Calculations on palladium atoms randomly occupying cobalt lattice sites in CoSi₂ (cobalt disilicide) (Fm3̄m, no. 225) (2.9 defects per 100 lattice sites, i.e. 9% of the Co sublattice) with LDA on PBEsol geometries yield a density of states at the Fermi level of 0.30 states/(eV atom). Calculations on the gas-phase ion-pair formation e⁻ + AlMe2(OCH2CF3) → AlMe(OCH2CF3)⁺ (rearranged) + CH3⁻ + e⁻ with CCSD(T)//ωB97X-D3(BJ) (remark: not checked against measurements) yield a thermochemical onset at 0 K of 9.60 eV. Calculations on a C atom (bonded to 2 F, and to O of the surface) of intact adsorbed CF2 on hydroxylated (111) surface of MgO with a bridging OH coverage of 13.1 nm⁻² (adsorbed at a surface density of 1.09 × 10¹⁴ per cm²) with PBEsol ΔSCF on r2SCAN+rVV10 geometries (remark: not checked against measurements; at best metastable, as a reacted form is lower) yield a C 1s binding energy shift relative to C bonded to 2 F in gas-phase CF₂ of -6.57 eV. With DD-PBE0 on HSE06 geometries, we obtain for a pair made of interstitial N and Al-site B in wurtzite aluminum nitride (charge +2, spin 1/2, about Cs symmetry, nucleus: Al with 4 N at 1.85 to 1.90 Å, 2.6 Å from the atom with the most spin) (remark: the isotropic part lacks core polarization) a ²⁷Al Fermi contact coupling A_iso of -3.27 MHz and a ²⁷Al dipolar hyperfine coupling b (A∥ = a_iso + 2b) of 0.61 MHz. Calculations on gaseous TiCl3(dmae) (name: trichloro(2-dimethylaminoethoxo)titanium) with ωB97X-D3(BJ) yield a net atomic charge of titanium in the Hirshfeld scheme of 0.43 e, a least positive Hirshfeld charge at a single Cl center of -0.19 e, a most positive Hirshfeld charge on a single Cl atom of -0.17 e and a Hirshfeld charge on the 2-dimethylaminoethoxo ligand of 0.11 e. With r2SCAN on HSE06 geometries, we obtain for Ga-site Ag in wurtzite gallium nitride (charge +1, spin 3/2, about C3v symmetry, nucleus: N with 3 Ga at 1.95 to 1.96 Å and 1 Ag at 2.14 Å, 2.14 Å from the atom with the most spin, mean of 4 alike) a CQ(¹⁴N) of 2.18 MHz and a spin-up minus spin-down electron count in the atom's Voronoi cell of 0.464 electrons. Calculations on a pair made of Al-site Mg and Al-site Ge in α-alumina (R3̄c, no. 167) (charge +1, spin 1/2, about C1 symmetry, nucleus: Ge with 6 O at 1.86 to 1.95 Å, part of the defect, 4.0 Å from the atom with the most spin) with DD-PBE0 on HSE06 geometries (remark: HSE06, which gave the structure, may spread the hole too far) yield a CQ(⁷³Ge) of -6.57 MHz and a spin-up minus spin-down electron count in the atom's Voronoi cell of 0.000 electrons. With ωB97M-V/SMD//B3LYP-D4, we obtain for the aqueous oxidation of the Si-Ge bond of Si(OH)3-GeH3 (a cluster model of SiGe) by H2O2 with NH3 (3 further explicit waters, etchant at 1 mol/L, its parts already together, multistep oxidation) (remark: this method missed its lab check; ωB97M-V's barriers for Ge and SiGe are far above those from measured etch rates) a contribution of the gas-phase electronic energy to Δ‡G at T = 25 °C of -3.2 kJ/mol, an implicit solvation contribution to the free energy barrier at 25 °C of -17.7 kJ/mol, a ZPE contribution to ΔG‡ at 25 °C of 15.2 kJ/mol, a thermal enthalpy contribution to ΔG‡ at 25 °C of -4.2 kJ/mol and an entropy term (-TΔS) of the free energy barrier at 25 °C of 65.5 kJ/mol.